Relaxed structures from a DFT study of interstitial Ni at the Ga core of the perfect 60° dislocation in GaP (F-43m)

They can include metastable forms and reference structures, such as a clean host or a free molecule. Learned potentials proposed many of the starting structures, and made any amorphous part.

The defect in the dipole's cell (Ga288NiP288, charge -1, net moment 1 μB), relaxed in r2SCAN:
577
Lattice="18.2202 -18.9769 -0.8794 21.7806 18.9769 0.4988 0 0 15.4207" pbc="T T T"
P 23.923 -0.395 -0.204
P 22.13 -3.555 0.005
Ga 17.616 -2.771 -0.013
Ga 24.35 -2.746 0.012
P 20.069 -6.721 0.146
Ga 22.288 -5.927 0.126
P 15.468 -3.613 0.069
P 19.857 -16.212 0.187
Ga 15.506 -15.417 0.243
Ga 22.144 -15.416 0.189
P 22.3 -13.041 0.217
Ga 17.865 -12.252 0.244
Ga 24.573 -12.277 0.235
P 17.906 -9.89 0.246
P 24.624 -9.878 0.214
Ga 20.121 -9.088 0.204
P 26.885 -6.638 0.19
Ga 15.632 -5.961 0.203
Ga 29.14 -5.727 0.25
P 29.181 -3.261 0.168
P 15.652 -13.061 0.302
Ga 26.878 -9.064 0.253
P 10.661 -0.666 0.267
Ga 13.522 -9.132 0.359
P 13.468 -6.802 0.36
Ga 11.185 -2.936 0.385
Ga 31.678 -2.561 0.429
P 11.327 -9.909 0.482
P 32.396 -0.235 0.547
Ga 29.623 0.773 0.546
Ga 9.106 -6.141 0.588
P 38.913 -0.422 0.617
Ga 34.669 0.425 0.633
P 6.884 -6.795 0.693
P 9.096 -3.852 0.707
Ga 4.984 -2.755 0.842
P 35.074 2.764 0.801
Ga 30.916 3.797 0.917
Ga 33.114 6.753 0.921
P 5.522 -0.435 1.035
Ga 7.87 0.293 1.045
Ga 1.185 0.418 1.001
P 30.893 6.093 1.022
P 8.489 2.628 1.108
P 28.771 2.953 1.148
Ga 28.668 9.867 1.123
Ga 10.909 3.318 1.233
P 10.879 5.776 1.213
Ga 26.5 6.797 1.199
P 13.131 9.091 1.233
P 26.46 9.123 1.218
P 24.337 5.94 1.308
Ga 13.124 6.664 1.283
P 19.873 9.076 1.33
Ga 15.387 9.883 1.3
Ga 22.09 9.881 1.306
P 22.147 12.243 1.334
P 15.452 12.276 1.299
Ga 17.726 13.037 1.346
Ga 24.363 13.062 1.296
P 15.62 2.726 1.413
Ga 17.835 3.541 1.442
Ga 24.476 3.586 1.376
P 17.692 5.914 1.36
Ga 19.911 6.709 1.358
P 17.929 15.403 1.399
P 24.536 15.418 1.373
Ga 20.213 16.213 1.412
P 13.862 -0.517 1.499
P 22.318 2.75 1.457
Ga 16.01 0.366 1.595
P 20.528 -0.424 1.673
Ga 22.7 0.403 1.66
P 27.247 -0.306 1.777
P 18.756 -3.576 1.936
Ga 20.943 -2.772 1.901
P 25.576 -3.505 1.984
Ga 14.345 -2.817 1.978
Ga 27.831 -2.644 2.028
Ga 18.791 -15.41 2.125
Ga 21.193 -12.248 2.145
P 21.243 -9.876 2.133
Ga 23.484 -9.088 2.131
P 16.743 -6.748 2.131
P 23.449 -6.706 2.07
Ga 18.933 -5.937 2.065
Ga 25.687 -5.888 2.095
P 16.549 -16.233 2.157
P 18.954 -13.045 2.164
Ga 14.592 -12.252 2.244
P 27.998 -9.91 2.199
Ga 16.805 -9.101 2.178
P 30.267 -6.597 2.209
P 14.611 -9.911 2.272
Ga 12.369 -6.043 2.304
Ga 32.559 -5.864 2.336
P 12.255 -3.722 2.29
Ga 10.221 -9.175 2.431
P 32.735 -3.472 2.374
P 10.199 -6.868 2.488
Ga 35.088 -2.746 2.454
Ga 5.844 -5.977 2.644
P 35.643 -0.424 2.566
Ga 37.904 0.397 2.564
Ga 31.66 0.653 2.567
P 5.932 -3.638 2.745
Ga 8.143 -2.978 2.674
Ga 34.093 3.624 2.752
P 34.17 5.957 2.83
P 2.213 -0.401 2.929
P 31.876 2.963 2.855
P 8.761 -0.71 2.998
Ga 4.503 0.406 2.961
Ga 29.192 0.359 2.971
P 5.013 2.747 2.995
Ga 7.364 3.472 3.03
P 7.466 5.872 3.05
Ga 29.788 6.81 2.971
P 29.769 9.123 3.028
Ga 27.668 3.702 3.1
P 27.599 6.03 3.098
Ga 9.751 6.631 3.12
Ga 12.008 9.94 3.139
P 12.17 2.608 3.198
P 14.301 5.888 3.232
Ga 23.23 6.73 3.239
P 16.517 9.081 3.237
P 23.184 9.086 3.226
Ga 25.379 9.905 3.159
P 25.412 12.247 3.207
Ga 12.617 0.236 3.316
P 25.567 2.774 3.307
Ga 14.406 3.495 3.3
P 21.036 5.918 3.289
Ga 16.54 6.698 3.274
Ga 18.759 9.867 3.257
P 18.825 12.238 3.272
Ga 21.066 13.04 3.27
P 21.265 15.404 3.333
Ga 23.512 16.237 3.316
P 18.999 2.746 3.393
Ga 21.188 3.555 3.37
P 17.192 -0.43 3.568
P 23.795 -0.431 3.639
Ga 19.368 0.391 3.567
Ga 25.929 0.431 3.611
Ga 17.615 -2.772 3.842
P 15.467 -3.613 3.924
P 22.11 -3.576 3.859
Ga 24.324 -2.763 3.868
P 19.858 -16.212 4.046
Ga 22.144 -15.416 4.046
P 20.061 -6.73 4.001
P 26.882 -6.641 4.047
Ga 22.278 -5.941 3.982
P 29.177 -3.266 4.034
Ga 15.506 -15.424 4.098
P 22.3 -13.042 4.073
Ga 17.864 -12.256 4.099
Ga 24.572 -12.278 4.091
P 17.903 -9.895 4.101
P 24.623 -9.88 4.069
Ga 20.118 -9.095 4.059
Ga 26.877 -9.066 4.108
Ga 15.632 -5.961 4.058
Ga 29.137 -5.735 4.111
P 10.661 -0.667 4.12
P 15.651 -13.066 4.158
Ga 13.52 -9.132 4.214
P 13.467 -6.802 4.215
Ga 11.185 -2.936 4.239
P 11.324 -9.91 4.336
Ga 31.671 -2.617 4.308
Ga 9.105 -6.142 4.442
P 6.883 -6.797 4.547
P 38.916 -0.424 4.493
P 32.373 -0.325 4.542
Ga 34.646 0.407 4.511
P 9.096 -3.853 4.561
Ga 4.984 -2.756 4.698
P 35.07 2.751 4.658
Ga 30.876 3.79 4.833
Ga 33.11 6.752 4.777
P 5.52 -0.436 4.893
Ga 7.869 0.293 4.901
Ga 1.187 0.418 4.867
P 30.886 6.09 4.876
P 8.488 2.627 4.963
P 28.713 3.02 5.035
Ga 26.499 6.788 5.043
Ga 28.666 9.865 4.977
Ga 10.91 3.317 5.088
P 10.88 5.775 5.068
Ga 13.124 6.663 5.137
P 13.131 9.09 5.086
P 26.46 9.116 5.067
Ga 24.462 3.586 5.222
P 17.692 5.914 5.215
P 24.333 5.939 5.162
Ga 19.911 6.709 5.212
P 19.873 9.077 5.185
Ga 15.387 9.884 5.154
Ga 22.091 9.881 5.161
P 22.146 12.243 5.189
P 15.45 12.279 5.154
Ga 17.724 13.036 5.203
Ga 24.363 13.062 5.151
P 24.535 15.418 5.23
P 15.62 2.725 5.268
P 22.307 2.747 5.315
Ga 17.835 3.541 5.297
P 17.926 15.402 5.263
Ga 20.212 16.212 5.273
P 13.862 -0.517 5.353
Ga 16.011 0.366 5.45
Ga 29.09 0.739 5.427
P 20.506 -0.429 5.542
Ga 22.671 0.398 5.535
P 27.079 -0.338 5.605
P 18.751 -3.58 5.792
P 25.56 -3.52 5.835
Ga 14.345 -2.817 5.833
Ga 20.937 -2.776 5.758
P 23.441 -6.715 5.925
Ga 18.929 -5.94 5.921
Ga 27.804 -2.626 5.879
P 16.543 -16.236 6.015
Ga 18.786 -15.413 5.982
P 18.951 -13.048 6.021
Ga 21.19 -12.252 6.002
P 21.239 -9.881 5.989
Ga 16.802 -9.105 6.033
Ga 23.479 -9.095 5.987
P 16.74 -6.751 5.986
Ga 25.676 -5.897 5.951
Ga 14.587 -12.256 6.098
P 14.608 -9.914 6.127
P 27.996 -9.915 6.054
P 30.266 -6.61 6.066
P 12.255 -3.721 6.145
Ga 12.37 -6.041 6.159
Ga 32.557 -5.882 6.201
Ga 10.224 -9.171 6.287
P 10.2 -6.865 6.343
P 32.722 -3.5 6.253
Ga 35.072 -2.756 6.318
P 35.609 -0.427 6.448
Ga 37.882 0.396 6.432
Ga 31.287 0.652 6.432
Ga 5.846 -5.98 6.499
Ga 8.146 -2.979 6.529
P 5.935 -3.641 6.599
Ga 34.077 3.616 6.602
P 31.879 2.921 6.71
P 34.165 5.95 6.682
P 2.21 -0.402 6.793
Ga 4.501 0.406 6.82
Ga 29.793 6.82 6.83
P 8.765 -0.711 6.852
P 5.011 2.747 6.852
Ga 7.363 3.471 6.886
P 7.465 5.87 6.905
P 29.771 9.131 6.884
Ga 27.629 3.768 6.953
P 27.59 6.079 6.973
Ga 9.749 6.628 6.975
Ga 12.007 9.932 6.994
Ga 25.38 9.902 7.011
P 12.171 2.608 7.053
P 14.301 5.887 7.088
P 21.035 5.918 7.146
Ga 16.54 6.698 7.13
Ga 23.229 6.73 7.094
P 16.516 9.083 7.092
P 23.185 9.085 7.08
Ga 18.759 9.867 7.113
P 18.824 12.238 7.13
P 25.414 12.244 7.06
Ga 21.065 13.04 7.127
Ga 12.621 0.236 7.172
P 25.55 2.805 7.17
Ga 14.407 3.494 7.156
Ga 21.184 3.556 7.228
P 21.263 15.403 7.193
Ga 23.51 16.236 7.173
P 18.996 2.746 7.251
P 17.183 -0.432 7.428
Ga 19.355 0.39 7.431
P 23.814 -0.415 7.506
Ga 25.943 0.479 7.459
P 22.111 -3.571 7.715
Ga 17.613 -2.773 7.698
Ga 24.325 -2.755 7.718
Ga 22.278 -5.938 7.837
P 15.465 -3.614 7.78
P 19.85 -16.215 7.905
Ga 22.139 -15.418 7.903
P 22.296 -13.045 7.93
Ga 24.569 -12.282 7.947
P 24.619 -9.884 7.925
Ga 20.116 -9.096 7.914
P 20.061 -6.73 7.856
P 26.876 -6.65 7.9
Ga 15.631 -5.962 7.914
P 29.157 -3.291 7.874
Ga 15.492 -15.43 7.953
P 15.644 -13.07 8.012
Ga 17.858 -12.259 7.955
P 17.901 -9.897 7.956
Ga 26.874 -9.072 7.964
Ga 29.129 -5.747 7.961
P 10.663 -0.666 7.976
Ga 13.521 -9.132 8.069
P 13.466 -6.803 8.071
Ga 11.186 -2.936 8.095
P 11.326 -9.911 8.191
Ga 31.62 -2.625 8.166
Ga 9.107 -6.141 8.299
P 32.217 -0.306 8.349
P 6.886 -6.797 8.405
P 9.097 -3.852 8.417
P 38.891 -0.423 8.36
Ga 34.534 0.412 8.358
P 35.052 2.746 8.51
Ga 4.986 -2.757 8.551
Ga 33.114 6.751 8.632
P 5.527 -0.437 8.745
Ga 1.172 0.416 8.727
Ga 30.9 3.788 8.669
P 30.891 6.088 8.731
Ga 7.873 0.292 8.754
P 8.49 2.627 8.818
P 28.732 3.021 8.843
Ga 28.67 9.864 8.838
Ga 10.91 3.317 8.943
P 10.88 5.774 8.923
Ga 26.491 6.812 8.914
P 13.131 9.087 8.942
P 26.457 9.134 8.931
P 24.331 5.949 9.024
Ga 13.124 6.661 8.993
P 19.874 9.075 9.04
Ga 15.387 9.881 9.013
Ga 22.091 9.879 9.016
P 22.148 12.24 9.043
P 15.449 12.274 9.018
Ga 24.365 13.059 9.004
P 15.621 2.726 9.126
Ga 24.455 3.598 9.088
P 17.692 5.914 9.071
Ga 19.911 6.708 9.069
Ga 17.722 13.036 9.062
P 17.918 15.403 9.125
P 24.539 15.415 9.082
Ga 20.203 16.211 9.131
P 13.862 -0.517 9.212
P 22.304 2.75 9.175
Ga 17.836 3.541 9.156
Ga 16.01 0.366 9.311
P 20.508 -0.427 9.4
P 27.142 -0.343 9.403
Ga 22.672 0.401 9.389
P 18.752 -3.579 9.648
Ga 20.938 -2.774 9.614
Ga 29.056 0.869 9.612
P 25.565 -3.513 9.687
Ga 14.345 -2.817 9.69
Ga 27.822 -2.653 9.733
Ga 18.772 -15.416 9.838
P 21.238 -9.881 9.844
Ga 23.479 -9.093 9.842
P 16.741 -6.751 9.842
P 23.443 -6.712 9.78
Ga 18.93 -5.939 9.776
Ga 25.679 -5.896 9.804
P 16.523 -16.24 9.874
P 18.944 -13.05 9.877
Ga 21.186 -12.253 9.857
P 27.996 -9.916 9.909
Ga 16.802 -9.104 9.889
P 30.263 -6.612 9.918
Ga 14.587 -12.256 9.954
P 14.609 -9.914 9.983
Ga 12.37 -6.042 10.015
P 12.256 -3.722 10.002
Ga 10.226 -9.174 10.143
Ga 32.551 -5.87 10.06
P 32.702 -3.481 10.111
P 10.201 -6.867 10.2
Ga 35.048 -2.745 10.172
P 35.513 -0.408 10.307
Ga 37.822 0.396 10.287
Ga 31.339 0.65 10.349
Ga 5.846 -5.976 10.354
Ga 8.146 -2.977 10.384
P 5.935 -3.638 10.454
Ga 34.083 3.618 10.463
P 34.167 5.952 10.539
P 2.22 -0.406 10.638
P 31.886 2.93 10.565
P 8.764 -0.71 10.707
Ga 4.508 0.405 10.67
P 5.013 2.746 10.706
Ga 7.364 3.471 10.74
Ga 29.808 6.805 10.692
P 29.776 9.12 10.743
Ga 27.654 3.763 10.794
P 7.465 5.87 10.76
P 27.601 6.074 10.822
Ga 9.749 6.627 10.83
Ga 12.007 9.931 10.849
P 12.17 2.608 10.909
P 14.3 5.887 10.944
P 16.518 9.079 10.949
P 23.183 9.089 10.939
Ga 25.377 9.911 10.874
P 25.413 12.251 10.919
Ga 12.618 0.236 11.028
P 25.573 2.799 11.014
Ga 14.406 3.495 11.012
P 21.036 5.919 11.004
Ga 16.54 6.697 10.986
Ga 23.227 6.735 10.954
Ga 18.76 9.865 10.968
P 18.827 12.234 10.983
Ga 21.068 13.036 10.98
P 21.268 15.398 11.042
Ga 23.515 16.232 11.025
P 19 2.747 11.11
Ga 21.19 3.557 11.09
P 17.193 -0.429 11.288
P 23.842 -0.416 11.347
Ga 19.368 0.392 11.293
Ga 25.978 0.469 11.29
P 15.468 -3.613 11.636
P 22.117 -3.567 11.57
Ga 17.616 -2.771 11.555
Ga 24.335 -2.757 11.575
P 20.063 -6.728 11.712
Ga 22.281 -5.935 11.692
P 29.158 -3.299 11.731
P 19.853 -16.214 11.753
Ga 15.475 -15.434 11.816
Ga 22.141 -15.417 11.754
P 22.297 -13.043 11.783
Ga 17.854 -12.26 11.812
Ga 24.57 -12.28 11.801
P 17.9 -9.898 11.812
P 24.62 -9.883 11.779
Ga 20.116 -9.095 11.77
Ga 26.874 -9.071 11.818
P 26.876 -6.65 11.755
Ga 15.632 -5.961 11.77
Ga 29.13 -5.751 11.814
P 10.662 -0.666 11.832
P 15.639 -13.073 11.87
Ga 13.522 -9.133 11.926
P 13.468 -6.803 11.927
P 11.328 -9.912 12.048
Ga 11.186 -2.936 11.95
Ga 31.603 -2.583 12.027
Ga 9.107 -6.14 12.153
P 38.908 -0.426 12.179
P 6.885 -6.794 12.257
P 9.097 -3.851 12.272
P 32.089 -0.247 12.347
Ga 34.451 0.418 12.256
Ga 4.986 -2.756 12.407
P 35.032 2.742 12.381
Ga 33.116 6.75 12.492
P 5.526 -0.436 12.6
Ga 7.872 0.293 12.61
Ga 1.182 0.416 12.564
Ga 30.935 3.755 12.559
P 30.903 6.066 12.597
P 8.49 2.627 12.673
P 28.753 3.02 12.693
Ga 28.67 9.868 12.688
Ga 10.91 3.317 12.798
P 10.879 5.775 12.778
Ga 13.124 6.662 12.849
Ga 26.499 6.805 12.766
P 13.131 9.089 12.798
P 26.46 9.129 12.784
Ga 24.482 3.596 12.941
P 17.691 5.914 12.927
P 24.338 5.947 12.876
Ga 19.91 6.71 12.925
P 19.873 9.076 12.896
Ga 15.387 9.882 12.866
Ga 22.09 9.881 12.874
P 22.148 12.242 12.9
P 15.451 12.274 12.867
Ga 17.725 13.035 12.91
Ga 24.364 13.062 12.863
P 24.538 15.417 12.939
P 15.619 2.726 12.98
P 22.327 2.751 13.031
Ga 17.834 3.542 13.011
P 17.924 15.401 12.962
Ga 20.209 16.208 12.976
P 13.861 -0.516 13.065
P 27.208 -0.334 13.219
Ga 16.008 0.367 13.164
P 20.543 -0.42 13.259
Ga 22.722 0.405 13.251
Ga 29.194 0.833 13.327
P 18.759 -3.575 13.503
P 25.575 -3.508 13.545
Ga 14.345 -2.816 13.544
Ga 20.947 -2.77 13.47
P 23.448 -6.707 13.635
Ga 18.932 -5.937 13.631
Ga 27.831 -2.647 13.586
P 16.541 -16.235 13.721
Ga 18.784 -15.412 13.688
P 18.951 -13.047 13.73
Ga 21.191 -12.249 13.711
P 21.242 -9.877 13.699
Ga 16.799 -9.107 13.744
Ga 23.482 -9.089 13.697
P 16.742 -6.752 13.697
Ga 25.685 -5.89 13.66
Ga 14.574 -12.27 13.811
P 14.604 -9.923 13.838
P 27.997 -9.912 13.764
P 30.267 -6.604 13.774
Ga 12.371 -6.04 13.87
Ga 32.558 -5.868 13.907
P 12.256 -3.72 13.857
P 32.726 -3.483 13.939
Ga 10.229 -9.168 13.997
Ga 35.077 -2.749 14.016
P 10.202 -6.862 14.054
P 35.612 -0.422 14.1
Ga 37.883 0.397 14.11
Ga 5.845 -5.978 14.209
Ga 8.145 -2.978 14.24
P 5.934 -3.639 14.31
Ni 31.278 0.572 14.256
Ga 34.014 3.58 14.328
P 31.846 2.771 14.439
P 34.15 5.925 14.399
P 2.215 -0.402 14.489
Ga 4.504 0.406 14.524
Ga 29.81 6.827 14.535
P 8.763 -0.71 14.563
P 5.013 2.747 14.559
Ga 7.364 3.472 14.595
P 7.466 5.872 14.615
P 29.777 9.136 14.593
Ga 27.704 3.768 14.673
P 27.612 6.077 14.673
Ga 9.75 6.63 14.685
Ga 12.008 9.937 14.705
Ga 25.379 9.906 14.727
P 12.169 2.609 14.764
P 14.3 5.888 14.799
Ga 16.539 6.698 14.841
Ga 23.23 6.73 14.808
P 16.517 9.081 14.803
P 23.185 9.086 14.793
Ga 18.759 9.867 14.823
P 18.825 12.237 14.837
P 25.413 12.247 14.774
Ga 21.067 13.039 14.835
Ga 12.617 0.236 14.883
P 25.607 2.82 14.874
Ga 14.405 3.495 14.867
Ga 21.191 3.557 14.938
P 21.036 5.919 14.856
P 21.266 15.402 14.896
Ga 23.513 16.236 14.88
P 19.001 2.747 14.96
P 17.191 -0.43 15.135
Ga 19.364 0.392 15.136
Ga 26.079 0.507 15.133
